| formula | system | method | remark | vacuum work function [eV] |
|---|---|---|---|---|
| TaInPCl | sheet | rSCAN | - | 4.39 |
| Nb3WS4Se4 | sheet | DFT (r2SCAN) | doubtful | 5.68 |
| Hf2VSe6 | sheet, in-plane εxx = εyy = +1% | DFT (PBE) | - | 5.56 |
| Ti2SSe3 | sheet | DFT (PBE) | - | 5.39 |
| CoCl2 (cobaltous chloride) | sheet, +1.5% uniaxial strain along the shortest lattice vector, other dimensions fixed | DFT (PBEsol) | - | 6.04 |
| Hf2TiSe6 | sheet, -2% uniaxial strain in its plane, at right angles to a shortest lattice vector | DFT (PBEsol) | - | 5.25 |
| SnGeBi4Se8 | sheet | PBEsol+D3(BJ) | doubtful | 5.49 |
| SnHfS2Se2 | sheet | PW91 | doubtful | 5.82 |
| CeTe3 | sheet, +1% biaxial strain in its plane | r²SCAN+rVV10 | - | 5.02 |
| Ti4SeS7 | sheet, +1.5% uniaxial strain along the shortest lattice vector, other dimensions fixed | DFT (LDA) | - | 5.79 |
| ReSTe | sheet, same cell size and shape as WSTe | DFT (PBEsol) | doubtful | 3.88 |
| NbSnS4 | sheet | DFT (PBEsol) | - | 5.65 |
| HfSTe | sheet, in-plane εxx = εyy = +1% | DFT (LDA) | - | 4.92 |
| Hf4SeS3Te4 | sheet, in-plane εxx = εyy = -2% | DFT (PBEsol) | doubtful | 4.86 |
| TiTaS2Te2 | sheet, same cell size and shape as HfTaS2Te2 | PBEsol+SOC | - | 4.84 |
| NbSnSe4 | sheet, same cell size and shape as NbSnS4 | RPBE | - | 5.12 |
| VHfS2Se2 | sheet | HSE03 | doubtful: this k-mesh is coarse for a metal | 6.25 |
| HfSeTe | sheet | revPBE | doubtful | 4.51 |
| GaAs (gallium monoarsenide) | sheet | PBE+D3 | doubtful | 5.26 |
| TiOCl (titanium(III) oxide chloride) | sheet | DFT (PBEsol) | - | 5.19 |
| MoZrSe4 | sheet, same cell size and shape as MoReSe4 | rev-vdW-DF2 | - | 5.51 |
| TaS2 (tantalum disulphide) | sheet | DFT (LDA) | - | 5.28 |
| SnTe5 | sheet | optB86b-vdW | - | 5.05 |
| SnSeTe | sheet | DFT (LDA) | doubtful | 5.18 |
| SnCuO2 | sheet | DFT (PBE) | - | 5.15 |
| Ta3SeS5 | sheet | DFT (PBEsol) | doubtful | 4.98 |
| TaSnSe4 | sheet | AM05 | - | 5.31 |
| NbWS3Se | sheet | DFT (LDA) | doubtful | 6.14 |
| HfWS2Se2 | sheet | DFT (PBE) | - | 5.03 |
| TiSe2 (titanium(IV) selenide) | sheet | DFT (PBE) | - | 5.34 |
| Ge2MnTe4 | sheet | rev-vdW-DF2 | doubtful | 4.85 |
| FeBr2 (iron dibromide) | sheet, same cell size and shape as CuBr2 | DFT (PBE) | - | 5.35 |